Simulation summary

rev-vdW-DF2//r2SCAN+rVV10 predicts that the reaction Al* + F* + Htfac(g) → Al(tfac)* + HF(g) (tfac = trifluoroacetylacetonate) at a top Al atom (originally bonded to 5 F) on α-AlF3(01-12) at its fivefold site (1.92 nm² cell) (remark: not checked against measurements) has a reaction energy of the ligand's uptake of -1.11 eV.